GaCoFe2 (space group No. 216); r2SCAN meta-GGA; bulk modulus K: 172 GPa
Mg4Si2O7F2 (space group No. 44); r²SCAN+rVV10; ΔE_f: -3.2 eV per atom
ZnHgF4 (space group No. 13); HSE06 hybrid DFT; computed E_gap: 3.8 eV
AgScIr2O6 (space group Cmmm); r2SCAN meta-GGA; net spin moment: 0.0 μB per atom